Calculated properties

Within DFT (LDA), an iron-for-silicon substitution (6-fold site) in Pt2Si3 (P63/mmc) (16.7% Fe-doped) is found to have a DOS within ~0.4 eV of E_F of 0.446 states/eV per atom, a spin polarization near E_F of -9.96 %, a total magnetic moment per cell of 2.852 Bohr magnetons and a maximum site-projected spin moment of 2.770 Bohr magnetons.
A gold-for-rhodium substitution in Ga2RhRu (P4/mmm) (substitution level 1/8) was studied in r2SCAN+SOC, where its DOS within ~0.4 eV of E_F equals 0.302 states/eV per atom.
A neutral B interstitial in Ag6Cu5Al (Amm2) (36-atom cell) was studied in DFT-HSE06, where its DOS within ~0.4 eV of E_F equals 0.242 states/eV per atom.
Na substituting for V (7-fold site) in V5S4 (I4/m) (1 in 15) was studied in DFT-HSE06 (remark: doubtful: the average over energy may be far from the value at the Fermi level itself, and can even change the other way), where its DOS within ~0.4 eV of E_F equals 0.370 states/eV per atom.
BaCo2Ga4Mg2Sr (P4/mmm) was studied in HISS, where its DOS within ~0.4 eV of E_F equals 0.475 states/eV per atom.
A neutral Pd-on-Au antisite (8-fold site) in SrPdAu4 (P-6m2) (36-atom cell) was studied in optB88-vdW (remark: doubtful), where its DOS within ~0.4 eV of E_F equals 0.250 states/eV per atom.
Within optB88-vdW, Fe2Nb2Y (I4/mmm) is found to have a DOS within ~0.4 eV of E_F of 0.780 states/eV per atom.
Within DFT-HSE06, a sulfur-for-selenium substitution in NiAs-type SeTi (substitution level 1/18) is found to have a DOS within ~0.4 eV of E_F of 0.406 states/eV per atom.
Mn5Fe (P-6m2) was studied in MGGAC, where its DOS within ~0.4 eV of E_F equals 1.063 states/eV per atom.
rock-salt NTi (Fm-3m) was studied in DFT-HSE06, where its DOS within ~0.4 eV of E_F equals 0.323 states/eV per atom.
CuPd9Zr2 (P4/mmm) was studied in HSE12, where its DOS within ~0.4 eV of E_F equals 0.333 states/eV per atom.
A gallium-for-iridium substitution (13-fold site) in Ir3Si (I4/mcm) (substitution level 1/24) was studied in DFT-r2SCAN, where its DOS within ~0.4 eV of E_F equals 0.500 states/eV per atom.
Mn substituting for Pt in A15 Cr3Pt (Pm-3n) (1 in 8) was studied in DFT-r2SCAN, where its DOS within ~0.4 eV of E_F equals 1.251 states/eV per atom.
Neutral antisite sulfur on the platinum sublattice (next to 5 Se and 1 Te) in Pt4SSe4Te3 (Cm) (24 atoms per supercell) was studied in rVV10 (remark: doubtful: it relaxed to a cell whose proportions differ from the given one's by over 8%), where its DOS within ~0.4 eV of E_F equals 0.341 states/eV per atom.
A cadmium-for-indium substitution in InNi3 (P63/mmc) (substitution level 1/6) was studied in DFT-PBEsol, where its DOS within ~0.4 eV of E_F equals 1.180 states/eV per atom, its spin polarization near E_F equals -24.52 % and its maximum site-projected spin moment equals 0.234 Bohr magnetons.
A scandium-for-titanium substitution in As3Ti4 (I-43d) (substitution level 1/16) was studied in DFT-r2SCAN, where its DOS within ~0.4 eV of E_F equals 0.730 states/eV per atom.
Pd3In (Pm-3m) was studied in TM, where its DOS within ~0.4 eV of E_F equals 0.754 states/eV per atom.
Within HISS, a neutral vacant carbon site in CGaTi2 (R-3m) (28 atoms per supercell) is found to have a DOS within ~0.4 eV of E_F of 0.329 states/eV per atom.
Within DFT-r2SCAN, Nb substituting for Zr in HfZrO (P21/c) (1 in 8) is found to have a DOS within ~0.4 eV of E_F of 0.344 states/eV per atom.
Within r2SCAN+D3(BJ), BiS15Ta8 (R3m) is found to have a DOS within ~0.4 eV of E_F of 0.464 states/eV per atom.
An iodine-for-sulfur substitution (site 5 of 10) in Mo2NbS10Ta2 (P1) (substitution level 1/20) was studied in rev-vdW-DF2, where its DOS within ~0.4 eV of E_F equals 0.397 states/eV per atom.
Within DFT-HSE06, a copper-for-silver substitution in Ag2BeSnTe4 (I-42m) (substitution level 1/8) (remark: doubtful: the average over energy may be far from the value at the Fermi level itself, and can even change the other way) is found to have a DOS within ~0.4 eV of E_F of 0.065 states/eV per atom.
An antimony-for-bismuth substitution in BaBi2Mn2 (I4/mmm) (substitution level 1/10) was studied in DFT (LDA) (remark: not the ground state), where its DOS within ~0.4 eV of E_F equals 0.871 states/eV per atom, its spin polarization near E_F equals -44.79 %, its total magnetic moment per cell equals 41.75 Bohr magnetons and its maximum site-projected spin moment equals 4.019 Bohr magnetons.
A niobium-for-tantalum substitution (next to 10 Co and 2 Rh) in Co8RhTa3 (P2/m) (substitution level 1/6) was studied in r2SCAN+SOC, where its DOS within ~0.4 eV of E_F equals 0.806 states/eV per atom.